Simulation summary

| Crystal | System | Theory | Remark | ¹⁷O quadrupole coupling constant (C_Q) [MHz] |
|---|---|---|---|---|
| amorphous InGaZnO4 generated with a cooling rate of 3 K/ps | O atom (bonded to 1 In, 1 Ga and 2 Zn at 1.83 to 2.13 Å), defect-free, melt-quenched sample 5 | HSE06 on r2SCAN geometries | such values missed their lab check; a learned potential made the glass; the sign means little, as η is near 1 | 2.60 |